DFT results

With r2SCAN+rVV10, we obtain for atomic F adsorbed on fluorinated MgO(111), with 13.1 bridging F per nm² (at an adsorbate coverage of 1.09 per square nanometre) (remark: the gap nearly closes, so it's sensitive to the cell and method; a bond of the surface opens) a shortest adsorbate–surface F–Mg distance of 1.77 Å.